{"formula": "wurtzite ZnO doped with 16.7% Mn on the cation sites", "case": "unstressed, disorder represented by a single Zn40Mn8O48 quasirandom cell", "xc": "HSE06", "remark": "not checked against measurements", "piezoelectric coupling coefficient kt^2 [%]": 7.6}
{"formula": "R3m InGaZnO4 with B substituted for 6.25% of the In atoms (7.7×10²⁰ cm⁻³)", "case": "Ga and Zn in different layers, q = 0 dopant with periodic images, r2SCAN lattice of the undoped host, site point group 3m, no SOC", "xc": "LAK on r2SCAN geometries", "remark": "the same calculation in HSE06 missed its lab check; another form is close in energy, and other methods may prefer it", "calculated ΔEg on doping (host-like band edges) [eV]": -0.035}